Calculated properties

ordered AlP0.5Sb0.5 [P4/mmm, no. 123], under 1.5 GPa | optB88-vdW | average DOS within approximately ±0.2 eV of the Fermi level 0.544 states/eV per atom
WTaSi4 [Cmme, no. 67] | DFT-r2SCAN | heat of formation -0.34 eV/atom
GeSe, nanosheet, uniaxial strain εxx = +3%, x ∥ shortest lattice vector | DFT-PBEsol (remark: doubtful: the k-points may have missed a band edge, or a crossing of bands) | electron affinity (EA) 3.60 eV
SrIn [Pm-3m] | MACE-MPA-0 (machine-learned potential) (remark: without LO-TO splitting) | highest Γ-point phonon frequency 105 cm⁻¹
Sr2TiRuO6 [P4/mbm, no. 127], +2% isotropic strain within the (001) plane | WC | net spin moment 0.17 μB per atom
MnFe2 [P-3m1, no. 164], +1.5% isotropic strain within the (10-10) plane | DFT-PBE | average DOS within approximately ±0.2 eV of the Fermi level 1.228 states/eV per atom | average Fermi velocity 2.702 10⁵ m/s | DOS spin polarization near EF 54.03 % | highest spin moment of any atom 2.118 Bohr magnetons | energy difference ΔE with respect to the unstrained lattice 6.000 meV per atom | mean in-plane normal stress in the tension-positive convention 5.637 GPa
RuCoNi3Al5 [Amm2, no. 38], +3% axial strain in the [010] direction | DFT (LDA) | average DOS within approximately ±0.2 eV of the Fermi level 0.568 states/eV per atom | highest spin moment of any atom 0.021 Bohr magnetons
Zr2CN [R-3m, no. 166], (0001) biaxial strain, ε∥ = +1.5%, ε⊥ = 0 | DFT-PBEsol | mean NN distance 2.329 angstrom | shortest C nearest-neighbour distance 2.326 angstrom | longest C bond length in the first coordination shell 2.326 angstrom
WMoS4, sheet | MS2 (remark: doubtful: it includes the strain energy of another functional's geometry) | heat of formation -0.88 eV/atom
BaAgAs [P63/mmc], +3% biaxial strain in the (10-10) plane, other dimensions held | DFT-r2SCAN (remark: doubtful: the gap is so narrow that the bands may be crossed or inverted) | theoretical Eg (direct) 0.060 eV
Au2AgSb [Amm2, no. 38] | DFT-PBEsol (remark: doubtful) | average DOS within approximately ±0.2 eV of the Fermi level 0.314 states/eV per atom
ordered Sn0.5Ge0.5 [I-4m2, no. 119] | DFT-PBE | volume per atom 23.8 Å^3/atom
ordered Mg0.75Cd0.25 [P63/mmc, no. 194] | DFT-PBE | volume per atom 21.8 Å^3/atom
TlAlH4 [C2/c, no. 15] | SevenNet-l3i5 (machine-learned potential) | Debye temperature ΘD from the average sound velocity 250.5 K
Ti4TaC5 [R-3m, no. 166] | GFN1-xTB (tight binding) | C44 170.4 GPa | isotropic Poisson ratio (VRH) 0.247 | polycrystalline longitudinal sound velocity 7.930 km/s | S-wave velocity of the polycrystalline material 4.596 km/s | Debye temperature ΘD from the average sound velocity 720.9 K
TiCuAl2 [Cmmm, no. 65], cell parameters taken from TiTaAl2 | DFT-PBE | net spin moment 0.00 μB per atom